Simulation summary

crystal  case  theory  remark  result
silanol-terminated SiO$_2$ (α-cristobalite, (101) face) with 4.9 single ≡Si–OH sites per nm²  N atom (in a molecule with no bond to the surface; bonded to 2 C and W; accepting an H bond from O; one of 2 alike) of intact adsorbed W(NtBu)2(NMe2)2, adsorbed at a surface density of 0.61 × 10¹⁴ per cm²  HSE06 ΔSCF on r2SCAN+rVV10 geometries  not checked against measurements  core-level N 1s binding-energy shift (relative to N bonded to 2 C and W in gaseous W(NtBu)2(NMe2)2) 0.59 eV
RuCl4···HN(CH3)2 reactant complex on the gas-phase protonolysis pathway to Ru(N(CH3)2)Cl3 + HCl  singlet spin state  r2SCAN-D4//ωB97X-D3(BJ)  not checked against measurements; a ground state's spin is unsure; spin-contaminated  enthalpy at 298 K relative to the separated reactants -123.9 kJ/mol